Simulation summary

Randomly placed Si atoms on Al sites in NiAl (Pm-3m) (25.0 per 100 lattice sites, or 50% of the Al sites) was studied in PBEsol, where its d_min(Al–Al) equals 2.71 angstrom, its minimum interatomic distance r_min for Al-Si pairs equals 2.61 angstrom, its minimum interatomic distance r_min for Al-Ni pairs equals 2.39 angstrom, its d_min(Si–Si) equals 2.67 angstrom, its minimum interatomic distance r_min for Si-Ni pairs equals 2.30 angstrom and its d_min(Ni–Ni) equals 2.55 angstrom.